Formula & Symmetry & System & Functional & Remark & Result \\
\hline
monoclinic HfO2 & No. 14 & O-site C (C(O)), charge +3, at a 3-fold site of O, C1 symmetry, local vibrational mode: the highest of 2 & r2SCAN & its lab check passed, but had no case like this & harmonic isotopic shift Δν relative to ¹²C on ¹³C labeling of the defect's C atom -24.3 cm⁻¹; harmonic isotopic shift on replacing ¹⁶O with ¹⁸O at a site 1.39 Å from the defect's C -16.4 cm⁻¹ \\
gaseous RuS3⁺ & - & doublet, rearranged, cation of: ruthenium trisulfide & ωB97X-D3(BJ) & - & Ru partial atomic charge (Hirshfeld) 0.54 e; least positive sulfur partial atomic charge (Hirshfeld) 0.08 e; maximum S partial atomic charge (Hirshfeld) 0.19 e; spin population (Hirshfeld) of the ruthenium atom 1.12; lowest Hirshfeld spin population on a single S atom -0.47; highest Hirshfeld spin population among the sulfur atoms 0.81 \\
α-Al2O3 & - & N-N pair (N(O)–N(O)), in its lowest form at each charge & HSE06 & the supercell may bias an open shell's anisotropy; not checked against measurements & strain derivative of the defect formation energy, dE_f/dε, for biaxial tension in the (001) plane, q = +1, E_F at the VBM -88 meV/%; strain derivative of the defect formation energy for uniaxial stress along [100] (tensile strain positive), charge state +1, E_F at the VBM, minimum over defect orientations -49 meV/%; strain coefficient of the formation energy (tension positive) for uniaxial loading along [100] with free lateral relaxation, most positive over orientations, charge +1, Fermi level at E_V -8 meV/% \\
amorphous InGaZnO4 of low density (5.24 g/cm³) & - & O atom (bonded to 1 In and 3 Zn; 2.81 Å from the defect) at an O vacancy (charge +2; the missing O was bonded to 1 In, 1 Ga and 1 Zn; nearest metals In at 1.8 Å, Zn at 2.1 Å, Ga at 2.5 Å, Zn at 2.8 Å and Zn at 3.1 Å) & HSE06 on r2SCAN geometries & such values missed their lab check; a learned potential made the glass; includes a lasting rearrangement of the glass & ¹⁷O C_Q 1.84 MHz \\
H-terminated Si(100)-(2×1) (one H per dimer atom) & - & I atom (in H2ISi; bonded to Si) of the adsorbed product of the step Si-H* + SiH2I2 → Si-SiH2I* + HI, coverage 0.85 per nm² & r2SCAN+rVV10 & the product may have lower forms & I–Si bond length 2.46 angstrom; vertical offset Δz from the highest non-H atom of the pre-adsorption surface 2.7 angstrom \\
gas-phase abstraction Pt(acac)2 + OH → Pt(CH3C(O)CHC(CH2)O)(acac) + H2O & - & acac: acetylacetonate & ωB97M-V//ωB97X-D3(BJ) & this method missed its lab check on activation energies & enthalpy barrier at 298 K with respect to the free reactants on the doublet potential energy surface -3.9 kJ/mol \\
gaseous SiHF3⁻ & - & doublet, anion of: trifluorosilane & ωB97X-D3(BJ) & the ion is at best metastable & lowest Hirshfeld spin population on a single F atom 0.03; highest Hirshfeld spin population among the fluorine atoms 0.10 \\
tetragonal (P42/nmc) Hf0.5Zr0.5O2 with Ca on 6.25% of the cation sites and W on 6.25% of the cation sites & - & stress-free, one quasi-random Hf14Zr14Ca2W2O64 cell & r2SCAN+rVV10 & this method missed its lab check; the tetragonal cell is distorted, and is tetragonal only on average & orientationally averaged static dielectric constant, clamped cell 39.5; smallest eigenvalue of the static ε_r tensor at zero strain change 21.4; intermediate principal low-frequency dielectric constant at constant strain, ionic plus electronic 42.4; largest eigenvalue of the static dielectric tensor at fixed strain 54.7 \\
gaseous GeMe(OMe)2⁺ & - & singlet, cation of: dimethoxo(methyl)germanium & ωB97X-D3(BJ) & - & Ge partial atomic charge (Hirshfeld) 0.81 e; q_Hirshfeld(CH₃) 0.17 e; minimum q_Hirshfeld among the OMe ligands 0.01 e; highest net Hirshfeld charge of any OCH3 ligand 0.02 e \\
gaseous PI2 & - & name: phosphorus diiodide & CCSD(T)//ωB97X-D3(BJ) & not checked against measurements & first vertical ionization energy 8.06 eV; AIE 8.07 eV; vertical EA 1.91 eV; EA_ad 2.11 eV; vertical detachment energy (VDE) of the anion 2.10 eV \\
gas-phase ion-pair formation e⁻ + MeCN → CMe⁻ + N⁺ + e⁻ & - & parent molecule: acetonitrile & B2GP-PLYP-D3(BJ)//ωB97X-D3(BJ) & not checked against measurements & E_th (thermochemical, 0 K) 23.26 eV \\
bare TiC(100) slab & - & (dimethylamino)trimethylsilane adsorbed, 1.21 nm² cell & transition-state theory on r2SCAN+rVV10 & not checked against measurements & k_B T² d ln k_des/dT for molecular desorption at 250 °C 0.99 eV; log10 of the frequency factor for molecular desorption in s⁻¹ at 250 °C 19.1; log10 of the first-order rate constant for molecular desorption in s⁻¹ at 150 °C 7.3; log10 of the first-order rate constant for molecular desorption in s⁻¹ at 250 °C 9.6; log10 of the first-order rate constant for molecular desorption in s⁻¹ at 350 °C 11.1; log10 of the first-order rate constant for molecular desorption in s⁻¹ at 450 °C 12.2 \\